Electrons as charge carriers in Sn2Sb2Te4S (P-3m1, trigonal) was studied in r2SCAN + spin-orbit coupling (remark: The undoped crystal's own electrons and holes change the coefficient by 10 μV/K or more up to 10¹⁸ per cm³ at 300 K, up to 10¹⁹ at 600 K and up to 10²⁰ at 900 K, and the second set's often at heavier doping and lower temperature too. Those values, of which some even have their sign reversed, hang on the gap, and on giving electrons and holes the same relaxation time. r2SCAN usually makes a gap too narrow. HSE06 gives these bands a gap of 0.11 eV), where its thermoelectric power at 300 K and a carrier density of 1e+21 cm⁻³ equals -50 μV/K.
Eu2TeF2 (I4/mmm, tetragonal) was studied in r2SCAN + spin-orbit coupling, where its anisotropy constant K equals -3.01 MJ/m³ and its magnetic anisotropy ΔE equals -1.0 meV per magnetic atom.